1. orthorhombic ordered Al0.5Ga0.5 [No. 63]: HSE06 (remark: doubtful: it relaxed to a cell whose proportions differ from the given one's by over 8%) formation enthalpy 0.16 eV per atom
2. cubic PbCoMn2 [No. 216]: PET-OMat-S (machine-learned potential) cell volume per atom 15.1 Å³ per atom
3. Na2AuCoO4 [Pm], -1% biaxial strain in the (100) plane: HSE06 calculated energy band gap 3.56 eV
4. trigonal ordered Ga0.5Al0.5As [No. 156]: HSE06 cell volume per atom 22.9 Å³ per atom
5. Sr2MgSe3 [P-3m1]: PBEsol formation enthalpy -1.76 eV per atom
6. Hf4O4TeS3 [Amm2]: SevenNet-0+D3(BJ) (machine-learned potential) formation enthalpy -2.52 eV per atom
7. orthorhombic PbCdAu6 [No. 25]: HSE06 (remark: without LO-TO splitting) ω_max(Γ) 141 cm⁻¹
8. BaZrAs2 [P63/mmc], +1% biaxial strain in the (10-10) plane: PBEsol density of electronic states g(E) within roughly 0.2 eV on either side of the Fermi level 0.209 states/eV per atom, energy relative to the unstrained structure 1.827 meV per atom, mean biaxial stress (tension positive) 1.153 GPa
9. tetragonal Ni2TaHg [No. 123]: LDA (VWN) calculated energy band gap 0.00 eV
10. triclinic Li4B4TeSSe6 [No. 1]: PET-OMAD-S (machine-learned potential) cell volume per atom 17.5 Å³ per atom
11. orthorhombic BiAsTe [No. 62]: LDA (remark: doubtful: it includes the strain energy of another functional's geometry) formation enthalpy 0.02 eV per atom
12. trigonal ZnCoBa2O2S2 [No. 156], ε_biax = +2.4% in the (0001) plane: PBEsol magnetic moment 0.38 μ_B/atom
13. monoclinic TaTlO4 [No. 13]: SevenNet-l3i5+D3(BJ) (machine-learned potential) formation enthalpy -1.98 eV per atom
14. rhombohedral Mg2Ge2S3Se [No. 166]: PET-OMat-S (machine-learned potential) elastic tensor component C44 50.51 GPa, VRH Poisson's ratio 0.239, longitudinal wave velocity of the polycrystalline aggregate 5.565 km s⁻¹, polycrystalline shear wave velocity 3.260 km s⁻¹, elastic-constant Debye temperature TD 398.0 K
15. 36H-silicon carbide, +1.5% uniaxial strain parallel to [0001]: PBEsol conduction-band effective mass 0.52 m_0; vs expt.: unstrained SiC (phase not stated): electron mass 0.6 m_e (mean value)
16. rhombohedral SnCrS2 [No. 166], collinear up-up-down state: PBEsol ⟨dNN⟩ 2.446 angstrom